{"compound": "CrFe2", "space_group": "P-3m1", "system": "(10-10) surface, 10.3 Å film", "method": "PET-OMat-S (machine-learned potential)", "specific surface energy [J m⁻²]": 2.9}
{"compound": "alpha-lithium aluminate(112̄0) slab", "system": "8.5 Å thick film", "method": "DFT-PBE", "specific surface energy [J m⁻²]": 1.9}